Simulation summary

Compound	Symmetry	Theory	Result
rocksalt MnS	-	r2SCAN+rVV10	theoretical least direct gap 2.09 eV
monoclinic CuSiB6	C2/m	HSE06	theoretical band gap 0.61 eV
rocksaline MgMoN2	-	PBE	bulk modulus 245 GPa
rhombohedral BiMnTe2I	R3m	r2SCAN+rVV10	volume 32.7 Å³ per atom